DFT results

Formula; Space group; Case; Theory; Remark; Result
SiH3N(CH3)2 adsorbed on Ru/Si-terminated CsCl-type RuSi(110) precovered with 6.2 CO per nm²; -; slab area 0.97 × 10⁻¹⁴ cm² per cell; RPBE//rev-vdW-DF2; "the same calculation in rev-vdW-DF2 missed its lab check on clean surfaces; the surface itself rearranges; an adsorbed state may be short-lived"; adsorption energy (negative if bound) 0.36 eV
alpha-Al2O3; #167; Ga–vacancy defect pair (Ga_Al–V_O), charge -1, spin 1/2, about C1 symmetry, nucleus: Al with 5 O at 1.79 to 2.09 Å, 2.51 Å from the atom with the most spin; DD-PBE0 on HSE06 geometries; -; net spin on the atom (in its Voronoi cell) 0.140 electrons
individual nickel atom adsorbed on the (111) surface of iridium under an equibiaxial compressive strain of 3%; -; -; transition-state theory on RPBE with r²SCAN+rVV10's prefactor; not checked against measurements; "rate per path of hopping in the easiest direction (25 °C) 1.5e+09 s⁻¹; rate per path of hopping in the easiest direction (100 °C) 6.7e+09 s⁻¹; rate per path of hopping in the easiest direction (250 °C) 3.8e+10 s⁻¹; rate per path of hopping in the easiest direction (400 °C) 9.9e+10 s⁻¹"
α-cristobalite SiO2(101) with a single-silanol surface concentration of 4.9 × 10¹⁴ cm⁻²; -; "reaction Mg-O-H* + SiMe3(NMe2) → Mg-O-SiMe3* + HNMe2 (next cycle's ligand exchange; following O-H* + MgCp2 → O-Mg(C5H5)* + CpH and then O-Mg(C5H5)* + H2O → O-Mg(OH)* + CpH; the grafted Mg is bonded to two O and one OH of the surface), simulation box cross-sectional area: 1.63 nm2"; HSE06-D3(BJ)//r²SCAN+rVV10; "not checked against measurements; other bonds change too; the reference surface relaxed to a lower form; the starting fragment isn't quite the equation's"; "reaction energy (from the separated reactants to the separated products) -0.73 eV; reaction energy (from the separated reactants to the adsorbed products, before desorption) -1.68 eV; desorption energy of the gaseous product 0.95 eV"
the reaction Si3H8* → SiH3SiH2SiH2* + H* on Si-terminated NbSi2(10-12) precovered with 3.9 N(CH3)2 per nm²; -; 1.53 nm² cell; rev-vdW-DF2; "this method missed its lab check on clean surfaces' barriers; the layer rearranges into a higher form than its reference, and a lower one may exist; an adsorbate has partly split; an adsorbed state may be short-lived; the surface itself rearranges"; reverse activation barrier from the separately adsorbed products 0.66 eV
amorphous In-Ga-Zn-O (In:Ga:Zn = 2:3:1); -; 36 Ga atoms, sample 8, generated by quenching, no defect introduced; r²SCAN with semicore states; "such values missed their lab check; a learned potential made the glass"; "mean size of the quadrupole coupling C_Q of ⁷¹Ga (over all) 18.4 MHz; mean size of the quadrupole coupling C_Q of ⁷¹Ga (over the 20 bonded to 4 O) 18.4 MHz; mean size of the quadrupole coupling C_Q of ⁷¹Ga (over the 16 bonded to 5 O) 18.3 MHz"
TaC; #225; free-standing wire, 0.44 nm across and running along [100],, longitudinal transport at 300 K, one 6-atom Ta3C3 unit per period; PBEsol on rescaled r²SCAN geometries; "not checked against measurements; very sensitive to the Fermi level"; "ballistic conductance 1.18 G₀; ballistic conductance per cross-sectional area 0.618 ×10¹⁵ S/m²; ratio to the bulk's ballistic conductance per area 0.650; ratio to the bulk's conductivity (at the same constant relaxation time) 0.512"
TiO2-terminated (001) face of tetragonal SrTiO3, bare to begin with, after each of 0.8 O per nm² is replaced by 2 Cl; -; periodic surface cell, 1.21 nm² in area; RPBE//r²SCAN+rVV10; -; shift of the vacuum level from the unmodified surface (against the potential deep in the slab) 0.81 eV
CoSi2; Fm-3m; fluorite-type structure, in tension along [211], other stresses relaxed; RPBE; "not checked against measurements; in r2SCAN an instability sets in before the peak"; engineering tensile strain at the peak stress 25 %
CHCHCHCC* dissociation to CHCHCC* + CH* on Ni2Al3(10-11)-Al; -; -; r²SCAN+rVV10//rev-vdW-DF2; the same calculation in rev-vdW-DF2 missed its lab check; activation barrier from the adsorbed reactant 1.55 eV
wurtzite ZnO; P63mc; C on O's site, net spin 0 μB at charge +4 and 1 μB at charge +3; HSE06 + one-dimensional multiphonon theory; "the same atoms are lower as another defect; one charge is never the lowest (negative U); an unsure charge correction; from an extrapolated curve; near or past the s-wave limit, so it only shows fast capture; such values missed their lab check badly, and real capture can be far faster"; "direct multiphonon capture cross-section at 300 K (electron capture at charge +4) 1.2e-11 cm²; direct multiphonon capture cross-section at 150 K (electron capture at charge +4) 2.8e-11 cm²; direct multiphonon capture cross-section at 450 K (electron capture at charge +4) 7e-12 cm²; direct multiphonon capture coefficient at 300 K (electron capture at charge +4) 0.00029 cm³/s; activation energy of the capture cross-section near 300 K (electron capture at charge +4) -0.03 eV"
wurtzite AlN; #186; Ti–Y defect pair (Ti_Al–Y_Al), charge +1, atom: Y with 5 N at 2.15 to 2.96 Å, part of the defect; HSE06 ΔSCF on r²SCAN geometries; such values missed their lab check, which had only other elements; core-level Y 3d binding-energy shift (relative to Y on Al's site at charge 0) 0.64 eV
the reactant complex of the gas-phase ligand exchange Co(CH2CHCH2)(CO)3 + AlH(CH3)2 → CoH(CO)3 + Al(CH2CHCH2)(CH3)2; -; singlet; PBE0-D3(BJ)//ωB97X-D3(BJ); not checked against measurements; enthalpy at 298 K relative to the separated reactants -32.7 kJ/mol
bixbyite In2O3; -; F–vacancy defect pair (F_O–V_In), indium site having 6 oxygen neighbours, mean distance 2.19 Å, excess of spin-up over spin-down worth 2 μB at charge +2 and 1 μB at charge +1; HISS; "the same atoms are lower as another defect; such barriers missed their lab check, and real ones can be far lower"; "classical capture barrier from the configuration-coordinate curves (electron capture at charge +2) 0.27 eV; Marcus capture barrier (electron capture at charge +2) 0.29 eV"
Ga diffusion along the (10-12)[1-210] symmetric tilt grain boundary in hcp Ru; -; -; DFT-PBEsol; the same calculation in r2SCAN missed its lab check; "activation energy including any defect formation (along [1-210]) 3.70 eV; activation energy including any defect formation (along [10-1-1]) 4.13 eV"
clean GaP(110) surface; -; "reaction H2O(g) → OH* + H* (dissociative adsorption; OH goes to the Ga atom and H to the P atom) at two bonded surface atoms (bare Ga and bare P), simulation box cross-sectional area: 1.25 nm2"; transition-state theory on HSE06-D3(BJ)//r²SCAN+rVV10; r2SCAN+rVV10 missed its lab check on barriers; "log10 of the rate of crossing the barrier in s⁻¹ (from the gas at 1 Torr, per free site, 400 °C) -1.3; log10 of the rate of crossing the barrier in s⁻¹ (from the gas at 1 Torr, per free site, 550 °C) -0.6; log10 of the rate of crossing the barrier in s⁻¹ (from the gas at 1 Torr, per free site, 700 °C) 0.0; log10 of the rate constant of crossing the barrier in s⁻¹ (from the adsorbed state, 400 °C) 2.2; log10 of the rate constant of crossing the barrier in s⁻¹ (from the adsorbed state, 550 °C) 4.2; log10 of the rate constant of crossing the barrier in s⁻¹ (from the adsorbed state, 700 °C) 5.6"